DFT results

Calculations on the (101) face of CuO (cupric oxide) in P42/mmc (7.6 Å film) with PBEsol yield a surface energy of 0.77 J/m². Calculations on the rutile tin dioxide(110) surface (10.1 Å film) with PBEsol yield a surface energy of 1.23 J/m². With rVV10, we obtain for the (100) surface of WMo in Cmmm (7.9 Å film) (remark: doubtful: it includes the strain energy of another functional's geometry) a surface energy of 3.93 J/m². With PET-OMat-S (machine-learned potential), we obtain for the (11-20) surface of HfZrC2 in R-3m (4.9 Å film) a surface energy of 3.33 J/m². Calculations on the Al3 Ni1 Ru2(010) surface in Cmmm (12.3 Å film) with PBE (remark: doubtful: it includes the strain energy of another functional's geometry) yield a surface energy of 2.19 J/m². Calculations on the 3R-LaCuO2(11-20) surface (3.9 Å film) with LDA yield a surface energy of 0.83 J/m². With PET-MAD-S 1.6 (machine-learned potential), we obtain for the (110) surface of MgAg2La in Fm-3m (5.0 Å film) a surface energy of 0.80 J/m². Calculations on the (110) face of Na2S (sodium sulfide) in Fm-3m (20.3 Å film) with r²SCAN (remark: doubtful: it includes the strain energy of another functional's geometry) yield a surface energy of 0.45 J/m².